DFT results

- V₅Cr (space group Cmmm, no. 65): r2SCAN meta-GGA log-log slope of magnetic moment versus volume 22.3, K 162 GPa